DFT results

crystal & space group & case & functional & remark & result & expt. \\
\hline
NbMo2 & No. 69 & (1 0 0)-oriented surface, 4.8 Å thin film & RPBE & doubtful: it includes the strain energy of another functional's geometry & surface energy σ 3.06 J/m^2 & - \\
Ti2Mo2CN & I-4m2 & neutral N vacancy, 30-atom cell, from the pure elements & r²SCAN & doubtful: it includes the strain energy of another functional's geometry & energy of formation 3.02 eV & - \\
HfZrGe2O8 & I-4 & neutral Cu interstitial, 24-atom cell, from the pure elements & MACE-MPA-0 (machine-learned potential) & - & energy of formation 4.15 eV & - \\
manganese aluminate spinel & - & - & GGA-PBE & - & highest spin magnetic moment among all atomic sites 3.865 μB & ordered moment 3.91 μB (cubic, for Mn, 4.2 K) \\
Li4Zn3CdAs4 & No. 215 & - & PET-OMAD-S (machine-learned potential) & - & ΔEf -0.49 eV atom⁻¹ & - \\
AlBiFe2O6 & No. 146 & - & DFT-LDA & - & highest spin magnetic moment among all atomic sites 3.832 μB & - \\
SnGeSi4 & No. 20 & - & r²SCAN & - & mean atomic volume 22.7 Å3/atom & - \\
YSc5N6 & C2/m & (100) surface, 4.9 Å film & PET-OMAD-S (machine-learned potential) & - & surface energy σ 3.27 J/m^2 & - \\
ordered Ta0.5Nb0.5C & No. 123 & (1 1 0)-oriented surface, 4.5 Å thin film & PBE+SOC & - & D(E) averaged from about 0.2 eV below to about 0.2 eV above EF 0.406 states/eV per atom & - \\
ordered Si0.5Ge2.5N4 & No. 82 & neutral Si_Ge defect (site 1 of 2), supercell size: 28 atoms, reference: pure elements & optB86b-vdW & doubtful: it includes the strain energy of another functional's geometry & energy of formation -2.33 eV & - \\
SrCaBr4 & R-3m & (11-20) surface, 7.8 Å film & GGA-PBE & - & valence band maximum below the vacuum level 5.65 eV & - \\
Si3CGe2 & No. 8 & B_C defect (site 2 of 2), 1/6 substitution & GFN1-xTB (tight binding) & - & D(E) averaged from about 0.4 eV below to about 0.4 eV above EF 0.116 states/eV per atom & - \\
Ag3O4 & P21/c & - & GGA-PBE & doubtful & ΔEf -0.02 eV atom⁻¹ & - \\
ordered Zr0.75Ti0.25Se2 & No. 25 & 2D sheet, 1 monolayer & HSE03 & doubtful & CBM depth below vacuum 5.13 eV & - \\
HfZr2N3 & P-3m1 & (10-10) surface, 11.1 Å film & optB86b-vdW & - & work function 4.00 eV & - \\
RuS2 & Pnnm & - & PET-OMAD-S (machine-learned potential) & - & ΔEf -0.68 eV atom⁻¹ & RuS2 (Pa-3): formation enthalpy -206 kJ/mol (298 K) \\